First-principles data

optB86b-vdW on r2SCAN geometries predicts that interstitial manganese (Mn_i) diffusion in W (Pm-3n) (remark: not checked against measurements) has a solution energy at the highest saddle (against bulk Mn) of 5.48 eV.

PBEsol on r2SCAN geometries gives interstitial tin (Sn_i) diffusion in TiB2 (P6/mmm) (remark: not checked against measurements; may not be converged with the cell's size; a lower path may be missing) a solution energy at the highest saddle (against bulk Sn) of 17.26 eV.

RPBE on r2SCAN geometries predicts that interstitial manganese (Mn_i) diffusion in ZrB2 (P6/mmm) (remark: not checked against measurements; may not be converged with the cell's size) has a solution energy at the highest saddle (against bulk Mn) of 9.11 eV.

PBEsol on r2SCAN geometries gives interstitial ruthenium (Ru_i) diffusion in TaN (P-62m) (remark: not checked against measurements; may not be converged with the cell's size) a solution energy at the highest saddle (against bulk Ru) of 9.98 eV.

optB86b-vdW on r2SCAN geometries predicts that interstitial lithium (Li_i) diffusion in Zr (P6_3/mmc) (remark: not checked against measurements) has a solution energy at the highest saddle (against bulk Li) of 2.50 eV.

RPBE on r2SCAN geometries predicts that interstitial iridium (Ir_i) diffusion in Ti (P6_3/mmc) (remark: not checked against measurements) has a solution energy at the highest saddle (against bulk Ir) of 0.65 eV.

r²SCAN predicts that interstitial rhodium (Rh_i) diffusion in Ta (Im-3m) (remark: not checked against measurements) has a solution energy at the highest saddle (against bulk Rh) of 2.66 eV.

PBEsol on r2SCAN geometries gives V migration by the interstitial mechanism in Mo2N (I41/amd) (remark: not checked against measurements; the host's order may not be its lowest; the perfect host can distort, which makes this less sure) a solution energy at the highest saddle (against bulk V) of 4.76 eV.